{"compound": "amorphous SiO2 surface with an OH density of 4.1 nm⁻²", "system": "phenylphosphonic acid adsorbed, supercell area of 1.45 nm²", "method": "transition-state theory on rev-vdW-DF2//r2SCAN+rVV10", "remark": "not checked against measurements; one patch of a glass that a learned potential made; the slab has a lower form", "Arrhenius activation energy of molecular desorption at 250 °C [eV]": 1.49, "log10 of the molecular desorption rate constant in s⁻¹ at 150 °C": 2.1, "log10 of the molecular desorption rate constant in s⁻¹ at 250 °C": 5.5, "log10 of the molecular desorption rate constant in s⁻¹ at 350 °C": 7.8, "log10 of the molecular desorption rate constant in s⁻¹ at 450 °C": 9.4}